Calculated properties

## amorphous phase of In-Ga-Zn-O with 3:1:1 cation stoichiometry, O atom (of a hydroxyl; neighbours Zn at 1.91 Å (which has 5 O), In at 2.15 Å (6 O), In at 2.59 Å (6 O); H at 0.999 Å; 1.0 Å from the defect) at interstitial H (charge -1; as a hydroxyl; nearest metals Zn at 2.3 Å, In at 2.4 Å, In at 2.5 Å, In at 3.0 Å and In at 3.2 Å)
r2SCAN meta-GGA results
remark: such values missed their lab check; a learned potential made the glass; it may ionize in a larger cell; metals trap two of the electrons, and in HSE06 such forms are almost never as stable as charge +1; the sign means little, as η is near 1
¹⁷O quadrupolar coupling constant C_Q: -4.12 MHz
electric field gradient asymmetry parameter: 0.97

## amorphous indium-zinc oxide (2:1 In:Zn), O atom (of a hydroxyl; neighbours In at 2.28 Å (which has 6 O), In at 2.36 Å (6 O), In at 2.53 Å (4 O); H at 0.995 Å; 0.99 Å from the defect) at interstitial H (charge -1; as a hydroxyl; nearest metals In at 2.4 Å, In at 2.7 Å, In at 2.7 Å, In at 2.8 Å and Zn at 2.8 Å)
r2SCAN meta-GGA results
remark: not checked against measurements; a learned potential made the glass; the structure isn't a minimum in HSE06; it may ionize in a larger cell; metals trap two of the electrons, and in HSE06 such forms are almost never as stable as charge +1; without the cell's charged background, about 0.2 eV higher per unit of positive charge; with the core hole its sign may differ
O 1s XPS binding energy shift (initial-state approximation) referenced to the mean of all O sites in the defect-free film: 0.04 eV
initial-state contribution to the O 1s binding energy shift, referenced to the same atom with no defect present: 0.54 eV

## Si–N bond cleavage by HF together with H3O⁺ in the silicon nitride cluster model SiF3-NHSiF3 in aqueous solution, associative route in 1 M pre-associated etchant with 3 extra explicit solvent waters
PBE0-D3(BJ)/SMD//B3LYP-D4 results
remark: this method missed its lab check; the change with temperature is unreliable; rough, as its top isn't a saddle; ωB97M-V's Si-N barriers are far below those from measured etch rates
per-bond log10 TST rate (rate in s⁻¹) for 1 M preassociated etchant at T = 80 °C: 6.8

## CH3C(CH2)NC(CH2)NC(CH2)CH3 adsorbed on Al/Cu-terminated η2-CuAl(001) (axes b < c < a)
rev-vdW-DF2 results
minimum adsorbate–surface C–Al distance: 2.10 Å
minimum adsorbate–surface N–Al distance: 1.98 Å
d_max(C-C) within the adsorbate: 1.50 Å
maximum C-N bond length within the adsorbate: 1.43 Å

## TiN(100) with O on N sites, 1.4 per nm², starting from the bare surface, recoil ejection of Ti from the surface, θ = 0° kick along the outward normal to Ti, anchored by 4 Ti-N and 1 Ti-O bonds, 0.20 Å below the highest atom, 0.71 nm² cell, 0 K
r2SCAN meta-GGA results
remark: not checked against measurements; the free atom's calculated spin isn't the real one's
unrelaxed removal energy of neutral Ti (all atoms fixed): 8.79 eV

## HF-mediated V–O bond scission in the V2O5 model cluster VO(OH)2-OVO(OH)2 in water, 3 additional explicit waters, etchant concentration 1 mol/L, via initial coordination of the entering group to the metal
PBE0-D3(BJ)/SMD//B3LYP-D4 results
remark: this method missed its lab check; includes the metal's uptake of water; the metal may hold too few waters; forms with a further bridge, which can be much lower, were left out
Gibbs free energy of the reactant complex relative to the separated reactants at 25 °C: 25.6 kJ mol⁻¹
free energy of intermediate 1 (bond not yet cleaved, new ligand other than water bound to the metal) at 25 °C with respect to the separated reactants: -8.9 kJ mol⁻¹
G(TS2) − G(separated reactants) for H transfer at 25 °C: 31.9 kJ mol⁻¹
ΔG(IM2) relative to isolated reactants (bond unbroken, new metal-bound group other than H₂O, T = 25 °C): 30.5 kJ mol⁻¹
Gibbs free energy change from the isolated reactants to transition state 3 (vanadium–oxygen bond scission) at 25 °C: 48.8 kJ mol⁻¹

## VN [P-6m2, #187], Ca dissolved, chemical potentials bounded by the elemental phases or spontaneous vacancy formation, competing compounds not considered
r2SCAN meta-GGA results
remark: this method missed its lab check; a structure wasn't relaxed in its final electronic state; this route is in doubt
equilibrium Ea for V-vacancy-assisted diffusion from the ground-state site, V-rich: 6.37 eV
equilibrium activation energy for diffusion by the V vacancy mechanism, relative to its most stable site (N-rich limit): 3.66 eV

## clean W(110), O atom (in OH; bonded to H, and to 2 W of the surface; donating an H bond to O) of reacted BuPO3H2 (split into C4H10O2P (on W) and OH (on W)), surface concentration Γ = 0.67 nm⁻²
PBEsol ΔSCF on r2SCAN+rVV10 geometries results
remark: not checked against measurements; other products may be lower
core-level O 1s binding-energy shift (relative to O bonded to H and P in gaseous BuPO3H2, after adding the adsorbate-free surface's work function): -3.01 eV

## unsupported 6-cation-layer ZrO2 (010) slab cleaved from the centrosymmetric orthorhombic Pbcn phase, H2O adsorbed on both surfaces at 2 per 26 Å² each, indexed to lattice parameters 5.0, 5.6 and 5.2 Å
r2SCAN on r2SCAN+rVV10 geometries results
remark: the same calculation in r2SCAN+rVV10 missed its lab check; the Pbcn crystal isn't quite a minimum; the bare film is only metastable; it may have no barrier to the lower form; only metastable
total-energy change on adsorption per H2O added to the pristine slab (negative if stabilizing): -2.173 eV

## an O vacancy near the interface of SiO2 on relaxed Si0.25Ge0.75(001), 5.6 Å into the amorphous SiO2 from interface 2, at a site bonded to 2 Si
HSE06 hybrid DFT results
remark: one site in one model
total spin magnetic moment (q = 0): 0.00 μB
minimum silicon–silicon separation across the vacancy in the 0 charge state: 2.45 Å

## amorphous ZrSiO4, reaction Zr-O + NH3 → Zr-NH2 + H-O of one molecule with one Zr-O bond, at one 1.93 Å bond picked for a low transition state and for a low product, with the attacked Zr bonded to 7 O, and the leaving O to 2 Zr at an angle of 116° to the bond
PBE0-D3(BJ) on r2SCAN+rVV10 geometries results
remark: barely checked against measurements; a learned potential made the glass; other bonds change too; probably about 0.2 eV too low, to judge by coupled cluster on molecules; the search is unsure in glasses with a metal; the attacked bond doesn't fully break
saddle-point energy (isolated molecule + pristine glass taken as zero): -0.08 eV
transition-state energy above the molecule's lowest state beside the bond: 0.79 eV

## Mn substituting for Mo at the (103)[010] symmetric tilt grain boundary in C11b MoSi2, one solute atom per 0.99 nm²
GGA-PBEsol results
remark: not checked against measurements
Rice-Wang change in work of separation per solute atom, solute at its most stable site on either fracture surface (negative if embrittling): -0.66 eV